First-principles data

With r2SCAN, we obtain for TaTi$_2$SiB$_2$ in Cmcm, No. 63 a B$_0$ of 219 GPa.
Calculations on Ti6O7N3 in Cm with r2SCAN yield a B$_0$ of 205 GPa.
Calculations on ZnCo$_3$Ge$_4$ in R$\bar{3}$m, No. 166 with r2SCAN yield a B$_0$ of 143 GPa.
With r2SCAN+rVV10, we obtain for Na$_{12}$C$_5$N$_{10}$ in C2/m, No. 12 a B$_0$ of 33 GPa.